Simulation summary

When a surface Al atom (bonded to 6 Ru and 3 Al, and to In of the adsorbate; level with the adsorbate-free surface's top heavy atom; one of 2 alike) beside reacted InMe3 (split into CH3In (on Al and Ru) and 2 × CH3 (on Al and Ru)) on bare RuAl(110) (coverage 1.00 per nm²) is calculated with r2SCAN+rVV10 (remark: other products may be lower), the distance from Al to its nearest bonded Ru neighbour is 2.52 Å, the maximum bond distance r_max(Al–Ru) is 2.61 Å, the shortest Al-Al bond distance is 2.89 Å, the d_max(Al–Al) is 2.98 Å and the Al(surface)-In(adsorbate) bond distance is 3.02 Å.